Calculated properties

* amorphous oxide of Ga and Zn in the atomic ratio 2:1, H atom (neighbours Zn at 1.63 Å (which has 3 O), Ga at 1.87 Å (4 O); nearest O at 2.45 and 2.45 Å) at interstitial H (charge -1; as H on metal; nearest metals Zn at 1.6 Å, Ga at 1.9 Å, Ga at 2.9 Å, Ga at 2.9 Å and Ga at 3.0 Å): HSE06 on r2SCAN geometries (remark: such values missed their lab check, which had only other elements; a learned potential made the glass; usually not the lowest form at this charge; the sign means little, as η is near 1) nuclear quadrupole coupling constant C_Q of ²H 0.043 MHz, asymmetry parameter η of the electric field gradient tensor 0.91
* amorphous oxide of In and Ga in the atomic ratio 2:1, H atom (neighbours Ga at 1.67 Å (which has 4 O), In at 2.06 Å (5 O); nearest O at 2.55 and 2.74 Å; H at 2.26 Å) at an O vacancy holding two H (charge 0; as two H on metals; the missing O was bonded to 1 In and 2 Ga; nearest metals Ga at 1.9 Å, Ga at 2.0 Å, In at 2.5 Å, In at 3.1 Å and In at 3.3 Å): LAK on r2SCAN geometries (remark: such values missed their lab check, which had only other elements; a learned potential made the glass) nuclear quadrupole coupling constant C_Q of ²H 0.075 MHz, asymmetry parameter η of the electric field gradient tensor 0.07
* a-In–Ga–Zn–O with cation ratio In:Ga:Zn = 2:1:3, H atom (neighbours Zn at 1.64 Å (which has 3 O), Zn at 1.68 Å (3 O); nearest O at 2.86 and 2.89 Å) at an O vacancy holding two H (charge 0; as two H on metals; the missing O was bonded to 1 Ga and 3 Zn; nearest metals Zn at 1.9 Å, Zn at 2.0 Å, Zn at 2.5 Å, Ga at 3.2 Å and Zn at 3.3 Å): HSE06 on r2SCAN geometries (remark: such values missed their lab check, which had only other elements; a learned potential made the glass) nuclear quadrupole coupling constant C_Q of ²H 0.056 MHz, asymmetry parameter η of the electric field gradient tensor 0.73
* amorphous Ga2O3, H atom (neighbours Ga at 1.54 Å (which has 5 O), Ga at 2.13 Å (3 O); nearest O at 2.32 and 2.52 Å) at an O vacancy holding one H (charge -1; as H on metal; the missing O was bonded to 3 Ga; nearest metals Ga at 1.7 Å, Ga at 1.7 Å, Ga at 2.0 Å, Ga at 3.3 Å and Ga at 3.3 Å): LAK on r2SCAN geometries (remark: such values missed their lab check, which had only other elements; a learned potential made the glass; metals trap two of the electrons) nuclear quadrupole coupling constant C_Q of ²H 0.092 MHz, asymmetry parameter η of the electric field gradient tensor 0.00
* amorphous In-Zn oxide (In:Zn = 1:2), H atom (neighbours Zn at 1.66 Å (which has 3 O), In at 2.06 Å (5 O); nearest O at 2.65 and 2.75 Å) at an O vacancy holding one H (charge -1; as H on metal; the missing O was bonded to 2 In and 2 Zn; nearest metals Zn at 1.9 Å, In at 2.1 Å, Zn at 2.4 Å, In at 2.5 Å and Zn at 2.9 Å): HSE06 on r2SCAN geometries (remark: such values missed their lab check, which had only other elements; a learned potential made the glass; it may ionize in a larger cell; metals trap two of the electrons, and in HSE06 such forms are almost never as stable as charge +1; includes a lasting rearrangement of the glass) nuclear quadrupole coupling constant C_Q of ²H 0.048 MHz, asymmetry parameter η of the electric field gradient tensor 0.41
* amorphous oxide of In and Ga in the atomic ratio 1:5, H atom (of a hydroxyl; nearest O at 0.969 and 2.04 Å; its O has Ga at 1.87 Å (which has 4 O), Ga at 2.29 Å (5 O)) at interstitial H (charge -1; as a hydroxyl; nearest metals Ga at 2.4 Å, Ga at 2.6 Å, Ga at 2.7 Å, Ga at 2.7 Å and Ga at 2.8 Å): LAK on r2SCAN geometries (remark: such values missed their lab check, which had only other elements; a learned potential made the glass; metals trap two of the electrons, and in HSE06 such forms are almost never as stable as charge +1) nuclear quadrupole coupling constant C_Q of ²H 0.285 MHz, asymmetry parameter η of the electric field gradient tensor 0.06
* amorphous In-Zn oxide (In:Zn = 5:1), H atom (neighbours In at 1.81 Å (which has 4 O), In at 2.09 Å (5 O); nearest O at 2.42 and 2.65 Å) at an O vacancy holding two H (charge +2; as one H on metal and a hydroxyl; the missing O was bonded to 3 In; nearest metals In at 1.9 Å, In at 2.2 Å, In at 2.7 Å, In at 3.1 Å and In at 3.3 Å): LAK on r2SCAN geometries (remark: such values missed their lab check, which had only other elements; a learned potential made the glass) nuclear quadrupole coupling constant C_Q of ²H 0.051 MHz, asymmetry parameter η of the electric field gradient tensor 0.25
* amorphous oxide of In and Zn in the atomic ratio 1:3, H atom (neighbours Zn at 1.68 Å (which has 3 O), In at 1.86 Å (6 O), Zn at 2.24 Å (4 O); nearest O at 2.40 and 2.41 Å) at interstitial H (charge -1; as H on metal; nearest metals Zn at 1.7 Å, In at 1.9 Å, Zn at 2.2 Å, In at 2.5 Å and Zn at 2.9 Å): r2SCAN (remark: such values missed their lab check, which had only other elements; a learned potential made the glass; usually not the lowest form at this charge) nuclear quadrupole coupling constant C_Q of ²H 0.050 MHz, asymmetry parameter η of the electric field gradient tensor 0.61
* a-In–Ga–Zn–O with cation ratio In:Ga:Zn = 1:4:1, H atom (of a hydroxyl; nearest O at 0.968 and 2.37 Å; its O has Zn at 1.92 Å (which has 3 O), Zn at 2.06 Å (4 O), Ga at 2.22 Å (6 O)) at an O vacancy holding two H (charge +2; as one H on metal and a hydroxyl; the missing O was bonded to 1 In, 1 Ga and 2 Zn; nearest metals Zn at 1.9 Å, Zn at 2.0 Å, Ga at 2.2 Å, In at 2.4 Å and Ga at 3.5 Å): HSE06 on r2SCAN geometries (remark: such values missed their lab check, which had only other elements; a learned potential made the glass; the structure isn't a minimum in HSE06) nuclear quadrupole coupling constant C_Q of ²H 0.291 MHz, asymmetry parameter η of the electric field gradient tensor 0.03
* a-In–Ga–Zn–O with cation ratio In:Ga:Zn = 3:2:1, H atom (neighbours In at 1.86 Å (which has 3 O), In at 1.88 Å (5 O); nearest O at 2.56 and 2.66 Å) at an O vacancy with one H 2.3 Å away (charge -1; as H on metal; the missing O was bonded to 2 In and 2 Ga; the metals nearest to the vacant site are In at 1.8 Å, Ga at 2.2 Å, In at 2.4 Å, Ga at 2.4 Å and In at 2.8 Å): LAK on r2SCAN geometries (remark: such values missed their lab check, which had only other elements; a learned potential made the glass; metals trap two of the electrons, and in HSE06 such forms are almost never as stable as charge +1) nuclear quadrupole coupling constant C_Q of ²H 0.054 MHz, asymmetry parameter η of the electric field gradient tensor 0.55
* a-In–Ga–Zn–O with cation ratio In:Ga:Zn = 2:1:2, H atom (neighbours Ga at 1.60 Å (which has 3 O), In at 2.17 Å (4 O); nearest O at 2.74 and 2.76 Å) at an O vacancy holding two H (charge +2; as one H on metal and a hydroxyl; the missing O was bonded to 1 In, 1 Ga and 1 Zn; nearest metals Ga at 1.7 Å, In at 2.3 Å, Zn at 2.4 Å, In at 3.3 Å and Zn at 3.4 Å): r2SCAN (remark: such values missed their lab check, which had only other elements; a learned potential made the glass) nuclear quadrupole coupling constant C_Q of ²H 0.075 MHz, asymmetry parameter η of the electric field gradient tensor 0.12
* a-In–Ga–Zn–O with cation ratio In:Ga:Zn = 5:1:6, H atom (neighbours Ga at 1.57 Å (which has 3 O), Zn at 1.72 Å (3 O); nearest O at 2.48 and 2.59 Å) at an O vacancy with one H 3.2 Å away (charge -1; as H on metal; the missing O was bonded to 1 In, 1 Ga and 1 Zn; the metals nearest to the vacant site are In at 1.7 Å, In at 2.0 Å, In at 2.3 Å, Zn at 2.3 Å and Zn at 3.7 Å): r2SCAN (remark: such values missed their lab check, which had only other elements; a learned potential made the glass; the structure isn't a minimum in HSE06; metals trap two of the electrons, and in HSE06 such forms are almost never as stable as charge +1) nuclear quadrupole coupling constant C_Q of ²H 0.095 MHz, asymmetry parameter η of the electric field gradient tensor 0.15
* amorphous oxide of In and Ga in the atomic ratio 1:1, H atom (neighbours Ga at 1.70 Å (which has 2 O), In at 2.14 Å (5 O); nearest O at 2.39 and 2.70 Å) at an O vacancy holding one H (charge -1; as H on metal; the missing O was bonded to 3 In and 1 Ga; nearest metals Ga at 1.5 Å, In at 2.4 Å, In at 2.4 Å, In at 2.5 Å and Ga at 3.6 Å): r2SCAN (remark: such values missed their lab check, which had only other elements; a learned potential made the glass; it may ionize in a larger cell; metals trap two of the electrons, and in HSE06 such forms are almost never as stable as charge +1) nuclear quadrupole coupling constant C_Q of ²H 0.055 MHz, asymmetry parameter η of the electric field gradient tensor 0.11
* amorphous oxide of Ga and Zn in the atomic ratio 1:1, H atom (of a hydroxyl; nearest O at 1.015 and 1.55 Å; its O has Zn at 2.01 Å (which has 3 O), Ga at 2.03 Å (4 O), Zn at 2.07 Å (4 O)) at interstitial H (charge -1; as a hydroxyl; nearest metals Zn at 2.4 Å, Zn at 2.5 Å, Ga at 2.6 Å, Zn at 2.7 Å and Ga at 2.9 Å): LAK on r2SCAN geometries (remark: such values missed their lab check, which had only other elements; a learned potential made the glass; metals trap two of the electrons) nuclear quadrupole coupling constant C_Q of ²H 0.157 MHz, asymmetry parameter η of the electric field gradient tensor 0.03
* amorphous In-Zn oxide (In:Zn = 2:1), H atom (of a hydroxyl; nearest O at 0.976 and 2.01 Å; its O has Zn at 1.98 Å (which has 5 O), Zn at 2.19 Å (5 O), In at 2.28 Å (4 O)) at interstitial H (charge -1; as a hydroxyl; nearest metals Zn at 2.5 Å, Zn at 2.7 Å, In at 2.7 Å, In at 3.0 Å and In at 3.0 Å): LAK on r2SCAN geometries (remark: such values missed their lab check, which had only other elements; a learned potential made the glass; the structure isn't a minimum in HSE06; it may ionize in a larger cell; metals trap two of the electrons, and in HSE06 such forms are almost never as stable as charge +1; includes a lasting rearrangement of the glass) nuclear quadrupole coupling constant C_Q of ²H 0.259 MHz, asymmetry parameter η of the electric field gradient tensor 0.02
* a-In–Ga–Zn–O with cation ratio In:Ga:Zn = 4:1:1, H atom (neighbours In at 1.78 Å (which has 5 O), In at 2.10 Å (4 O); nearest O at 2.66 and 2.69 Å; H at 2.16 Å) at an O vacancy holding two H (charge 0; as two H on metals; the missing O was bonded to 3 In; nearest metals In at 2.1 Å, In at 2.2 Å, In at 2.2 Å, In at 3.0 Å and In at 3.4 Å): r2SCAN (remark: such values missed their lab check, which had only other elements; a learned potential made the glass) nuclear quadrupole coupling constant C_Q of ²H 0.072 MHz, asymmetry parameter η of the electric field gradient tensor 0.07
* amorphous Ga-Zn oxide (Ga:Zn = 1:5), H atom (of a hydroxyl; nearest O at 0.993 and 1.83 Å; its O has Ga at 1.93 Å (which has 4 O), Zn at 2.13 Å (4 O), Zn at 2.19 Å (4 O)) at interstitial H (charge +1; as a hydroxyl; nearest metals Zn at 2.4 Å, Ga at 2.5 Å, Zn at 2.6 Å, Ga at 2.6 Å and Zn at 2.8 Å): LAK on r2SCAN geometries (remark: such values missed their lab check, which had only other elements; a learned potential made the glass) nuclear quadrupole coupling constant C_Q of ²H 0.214 MHz, asymmetry parameter η of the electric field gradient tensor 0.04
* amorphous-phase InGaZnO4, H atom (neighbours Zn at 1.62 Å (which has 3 O), In at 1.90 Å (5 O); nearest O at 2.70 and 2.80 Å) at interstitial H (charge -1; as H on metal; nearest metals Zn at 1.6 Å, In at 1.9 Å, Zn at 2.5 Å, Ga at 3.5 Å and Ga at 3.5 Å): HSE06 on r2SCAN geometries (remark: such values missed their lab check, which had only other elements; a learned potential made the glass; usually not the lowest form at this charge) nuclear quadrupole coupling constant C_Q of ²H 0.084 MHz, asymmetry parameter η of the electric field gradient tensor 0.16
* amorphous-phase In2O3, H atom (of a hydroxyl; nearest O at 0.968 and 2.20 Å; its O has In at 2.08 Å (which has 4 O), In at 2.31 Å (5 O)) at interstitial H (charge -1; as a hydroxyl; nearest metals In at 2.7 Å, In at 2.8 Å, In at 2.9 Å, In at 3.2 Å and In at 3.7 Å): r2SCAN (remark: such values missed their lab check, which had only other elements; a learned potential made the glass; metals trap two of the electrons, and in HSE06 such forms are almost never as stable as charge +1) nuclear quadrupole coupling constant C_Q of ²H 0.291 MHz, asymmetry parameter η of the electric field gradient tensor 0.02
* amorphous oxide of In and Zn in the atomic ratio 1:1, H atom (neighbours Zn at 1.60 Å (which has 3 O), Zn at 1.71 Å (3 O); nearest O at 2.83 and 2.91 Å) at an O vacancy holding one H (charge +1; as H on metal; the missing O was bonded to 1 In and 2 Zn; nearest metals Zn at 1.8 Å, Zn at 1.9 Å, In at 2.4 Å, In at 3.4 Å and Zn at 3.5 Å): r2SCAN (remark: such values missed their lab check, which had only other elements; a learned potential made the glass) nuclear quadrupole coupling constant C_Q of ²H 0.063 MHz, asymmetry parameter η of the electric field gradient tensor 0.50
* a-In–Ga–Zn–O with cation ratio In:Ga:Zn = 2:3:1, H atom (neighbours Ga at 1.63 Å (which has 4 O); nearest O at 2.54 and 2.67 Å) at an O vacancy holding one H (charge +1; as H on metal; the missing O was bonded to 1 In and 2 Ga; nearest metals Ga at 1.6 Å, In at 2.5 Å, Ga at 2.8 Å, Ga at 2.8 Å and In at 3.2 Å): HSE06 on r2SCAN geometries (remark: such values missed their lab check, which had only other elements; a learned potential made the glass; includes a lasting rearrangement of the glass) nuclear quadrupole coupling constant C_Q of ²H 0.065 MHz, asymmetry parameter η of the electric field gradient tensor 0.07
* amorphous oxide of In and Ga in the atomic ratio 3:1, H atom (neighbours Ga at 1.65 Å (which has 3 O), In at 1.93 Å (4 O); nearest O at 2.46 and 2.48 Å) at an O vacancy with one H 3.7 Å away (charge -1; as H on metal; the missing O was bonded to 2 In and 1 Ga; the metals nearest to the vacant site are In at 2.0 Å, In at 2.0 Å, In at 3.4 Å, In at 3.4 Å and In at 3.5 Å): r2SCAN (remark: such values missed their lab check, which had only other elements; a learned potential made the glass; metals trap two of the electrons, and in HSE06 such forms are almost never as stable as charge +1) nuclear quadrupole coupling constant C_Q of ²H 0.080 MHz, asymmetry parameter η of the electric field gradient tensor 0.13